{"compound": "Mn3Ni12As (manganese nickel arsenide)", "space_group": "Im-3m", "method": "r²SCAN", "crystal density [g cm⁻³]": 8.76, "energy relative to competing phases [meV atom⁻¹]": 14, "cohesive energy [eV/atom]": 4.46, "density of states at the Fermi level [per eV per atom]": 0.53}
{"compound": "PdAg40Au15", "space_group": "P1", "method": "r²SCAN", "crystal density [g cm⁻³]": 12.62, "energy relative to competing phases [meV atom⁻¹]": 12, "cohesive energy [eV/atom]": 3.09, "density of states at the Fermi level [per eV per atom]": 0.26}
{"compound": "YRu2B2 (yttrium ruthenium boride)", "space_group": "Fddd", "method": "r²SCAN", "crystal density [g cm⁻³]": 7.28, "energy relative to competing phases [meV atom⁻¹]": -47, "cohesive energy [eV/atom]": 6.44, "density of states at the Fermi level [per eV per atom]": 0.26}
{"compound": "TiTa2C3 (titanium tantalum carbide)", "space_group": "Immm", "method": "r²SCAN", "crystal density [g cm⁻³]": 11.42, "energy relative to competing phases [meV atom⁻¹]": -3, "cohesive energy [eV/atom]": 8.06, "density of states at the Fermi level [per eV per atom]": 0.29}
{"compound": "Nd5BiTe4 (neodymium bismuth telluride)", "space_group": "Immm", "method": "r²SCAN+rVV10", "crystal density [g cm⁻³]": 7.41, "energy relative to competing phases [meV atom⁻¹]": 2, "density of states at the Fermi level [per eV per atom]": 0.52}
{"compound": "intermetallic BaPt", "space_group": "P63/mmc", "method": "GGA-PBEsol", "crystal density [g cm⁻³]": 9.44, "energy relative to competing phases [meV atom⁻¹]": -34, "density of states at the Fermi level [per eV per atom]": 0.24}
{"compound": "Pd5Te2 (palladium telluride)", "space_group": "C2/m", "method": "r²SCAN", "crystal density [g cm⁻³]": 10.67, "energy relative to competing phases [meV atom⁻¹]": 32, "cohesive energy [eV/atom]": 3.85, "density of states at the Fermi level [per eV per atom]": 0.53}
{"compound": "KCdSb", "space_group": "P4/nmm", "method": "r²SCAN+rVV10", "crystal density [g cm⁻³]": 4.82, "energy relative to competing phases [meV atom⁻¹]": 6, "cohesive energy [eV/atom]": 2.19}
{"compound": "beta-PbO2", "space_group": "P42/mnm", "method": "r²SCAN", "crystal density [g cm⁻³]": 9.39, "energy relative to competing phases [meV atom⁻¹]": -45, "cohesive energy [eV/atom]": 3.80, "density of states at the Fermi level [per eV per atom]": 0.04, "measured": "density = 9.375 g/cm³ (plattnerite, given as specific gravity), cohesive energy = 970.7 kJ/mol (298.15 K, atomisation enthalpy at 298 K)"}
{"compound": "ZrFeGe2", "space_group": "Cmce", "method": "r²SCAN", "crystal density [g cm⁻³]": 7.65, "energy relative to competing phases [meV atom⁻¹]": 14, "cohesive energy [eV/atom]": 5.00, "density of states at the Fermi level [per eV per atom]": 0.40}
{"compound": "intermetallic Hg6Tl", "space_group": "P4/mmm", "method": "r²SCAN+rVV10", "crystal density [g cm⁻³]": 12.38, "energy relative to competing phases [meV atom⁻¹]": 43, "cohesive energy [eV/atom]": 0.96, "density of states at the Fermi level [per eV per atom]": 0.26}
{"compound": "HgC4N2H14Br4", "space_group": "P21/c", "method": "r²SCAN+D4", "crystal density [g cm⁻³]": 3.33, "energy relative to competing phases [meV atom⁻¹]": 46}